MgCoF6 (R-3, No. 148) by r²SCAN+U => band gap pressure coefficient -19.7 meV/GPa, calculated band gap volume deformation potential 0.74 eV, calculated change in the smallest direct energy gap per unit volumetric strain 1.15 eV, logarithmic derivative of the magnetic moment with respect to volume 0.16, bulk modulus 37.4 GPa